Formula	Symmetry	Case	experiment	Method	Remark	Result
LaAg₄Al₂	I4/mmm, No. 139	-	-	HSE06 hybrid DFT	-	calculated band gap 0.00 eV
In₅GaP₆	C2, No. 5	(1 0 0) face, 18.5 Å slab	-	HISS	doubtful: it includes the strain energy of another functional's geometry	E_surf 0.78 J/m2
hafnium triselenide (HfSe₃)	P2₁/m, No. 11	indium dopant on a selenium site (site 2 of 3), 1 out of 24	-	DFT-LDA	-	calculated E_LUMO − E_HOMO 0.000 eV
wurtzite boron nitride	-	arsenic dopant on a boron site, 1 out of 36	-	r2SCAN meta-GGA	-	cell length a 2.564 Å; c-axis lattice parameter 4.280 Å; doped-site bond distance d_avg, averaged over the 4 nearest neighbours 1.910 Å; lattice volume change on a per-atom basis 3.352 %
Na₂ZrTeO₆	R3̄, No. 148	-	-	DFT (PBEsol)	-	onset energy of strong light absorption (abs. coeff. 10/μm) 4.078 eV; R(589 nm) 13.11 %; n at 589 nm 2.135; optical constant k at λ = 589 nm 0.000; n at 193 nm 1.579; optical constant k at λ = 193 nm 1.095
Ta₂Mo₃S₅Se₅	P1, No. 1	chromium dopant on a molybdenum site (next to 4 S and 2 Se), 1 out of 6	-	HSE06 hybrid DFT	doubtful: it includes the strain energy of another functional's geometry	substitution energy 2.00 eV
Ag₃NO₃Se	R3c, No. 161	tin dopant on a nitrogen site, 1 out of 4	-	DFT-LDA	doubtful: it includes the strain energy of another functional's geometry	substitution energy -0.21 eV
Ti₅In₂Sb	I4/mmm, No. 139	neutral antimony antisite on the titanium site (next to 4 In, 2 Sb and 6 Ti), supercell of 32 atoms	-	r2SCAN meta-GGA	-	mean radial displacement of the defect's first coordination shell (positive outward) 0.029 Å; greatest distance moved by any host atom 0.198 Å
HfPd₃Te₇Se	P3m1, No. 156	sulfur dopant on a tellurium site (site 2 of 7), 1 out of 21	-	r2SCAN meta-GGA	-	average DOS within approximately ±0.4 eV of the Fermi level 0.402 states/eV per atom
NaCl-type hafnium monocarbide	-	antimony dopant on a hafnium site, 1 out of 16	-	r2SCAN meta-GGA	-	average DOS within approximately ±0.4 eV of the Fermi level 0.145 states/eV per atom
In₈Al	-	(100) slab, roughly 10 Å in thickness, outermost In sites occupied by Cd	-	r2SCAN meta-GGA	doubtful	electron work function 3.90 eV
Nb4N5	I4/m	(100) surface, 3.4 Å film	-	PET-OMAD-S (machine-learned potential)	-	E_surf 1.91 J/m2
WPd₉Zn₂	P4/mmm, No. 123	-	-	MS-PBEl	doubtful: it includes the strain energy of another functional's geometry	ΔHf -0.28 eV/atom
Cd₄Hg₄Se₂TeS₅	Cm, No. 8	-	-	DFT (PBEsol)	-	ΔHf -0.36 eV/atom
Na₂AcYS₄	P2/m, No. 10	arsenic dopant on a sulfur site (next to 2 Ac, 3 Na and 1 Y), 1 out of 16	-	vdW-DF2	-	net spin magnetization integrated over the cell 1.002 μ_B
BaNiZnGe₂	F222, No. 22	-	-	r2SCAN meta-GGA	-	bulk modulus B0 54 GPa
ZrTi4Co	P4/mmm	-	-	DFT (PBEsol)	-	average DOS within approximately ±0.4 eV of the Fermi level 1.156 states/eV per atom; spin polarization around the Fermi energy -0.45 %; largest local spin magnetic moment μ_spin 0.345 μ_B
Li₂B₂Se₃S	C2, No. 5	-	-	DFT (PBEsol)	-	hole effective mass (harmonic mean over directions) 0.390 mₑ; G_VRH 30.15 GPa; E_Hill 77.63 GPa; ω_max(Γ) of the simulation cell 659.0 cm⁻¹; LiBSe₂–LiBS₂ mixing energy (I4̄2d endmembers as reference) 1.266 meV atom⁻¹; ν_VRH 0.287
potassium copper trifluoride (KCuF₃)	Pm3̄m, No. 221	neutral hydrogen interstitial, supercell size: 40 atoms, reference: pure elements	-	rMS-RPBEl	doubtful: it includes the strain energy of another functional's geometry	formation enthalpy 3.17 eV
Zr3RhNiAuZn3	P3	-	-	r2SCAN meta-GGA	-	average DOS within approximately ±0.4 eV of the Fermi level 0.612 states/eV per atom
MnCu₂Ge	Cmcm, No. 63	-	MnCu2Ge (tetragonal): saturation moment per atom 0.71 μB (printed as average moment per Mn atom)	DFT (PBEsol)	-	net spin moment 0.73 μB per atom
NiB4	R-3m	(11-20) surface, 8.7 Å film	-	HSE12s	-	average DOS within approximately ±0.2 eV of the Fermi level 0.143 states/eV per atom
Na₂Li₂IrO₄	C2/m, No. 12	-	-	r2SCAN meta-GGA	-	net spin moment 0.11 μB per atom
Fe2Co2Ge	-	(0001) film, about 12 Å thick (on the ordered crystal's own axes), with Mn for the outermost Fe	-	HSE06 hybrid DFT	doubtful	electron work function 3.64 eV
Mg₂SeTe	P4/mmm, No. 123	antimony dopant on a selenium site, with 25% antimony	-	r2SCAN meta-GGA	-	cell length a 4.096 Å; c-axis lattice parameter 5.770 Å; doped-site bond distance d_avg, averaged over the 6 nearest neighbours 2.954 Å; lattice volume change on a per-atom basis 2.829 %
CoPt₂Ni₉	P3̄m1, No. 164	-	-	DFT (PBEsol)	-	ΔHf -0.03 eV/atom
L12 Ni₃Ge	Pm3̄m, No. 221	lithium dopant on a germanium site, 1 out of 8	-	r2SCAN meta-GGA	-	cell length a 3.528 Å; doped-site bond distance d_avg, averaged over the 12 nearest neighbours 2.496 Å; lattice volume change on a per-atom basis -0.416 %
BaCu₃O₄	Cmmm, No. 65	-	-	DFT (PBEsol)	-	average DOS within approximately ±0.4 eV of the Fermi level 0.326 states/eV per atom; spin polarization around the Fermi energy 5.68 %; largest local spin magnetic moment μ_spin 0.217 μ_B
Pb2CdSe3	P-3m1	-	-	DFT (PBEsol)	-	elastic constant C13 46.85 GPa; elastic constant C33 81.87 GPa; elastic constant C44 30.74 GPa; ν_VRH 0.324; polycrystalline longitudinal elastic wave velocity vl 3.358 km s⁻¹; transverse wave speed cT in a polycrystalline solid 1.714 km s⁻¹
CaAgF3	R3c	(11-20) surface, 5.9 Å film	-	HSE06 hybrid DFT	-	calculated direct band gap 4.475 eV
HfGeO4	I41/a	Pb substituting for Ge, 1 in 4	-	HSE06 hybrid DFT	-	calculated maximum gap around the Fermi energy 4.569 eV; calculated E_LUMO − E_HOMO 4.569 eV
RbKAgAs	P21/m	-	-	PET-OMAD-S+D3(BJ) (machine-learned potential)	-	cell volume per atom 28.0 Å^3/atom